TiMo₂CN₂ (Cm); rev-vdW-DF2; electronic DOS in a window of about ±0.2 eV centered on the Fermi energy: 0.186 states/eV per atom
SbPSe (Immm); DFT (r2SCAN); electronic DOS in a window of about ±0.2 eV centered on the Fermi energy: 0.680 states/eV per atom
Ta2V2WMo (P4mm); hybrid DFT (HSE06); electronic DOS in a window of about ±0.2 eV centered on the Fermi energy: 0.834 states/eV per atom
Sr₂Cd₄AlInSi₂ (C2), at 1 GPa; DFT-PBEsol; electronic DOS in a window of about ±0.2 eV centered on the Fermi energy: 0.226 states/eV per atom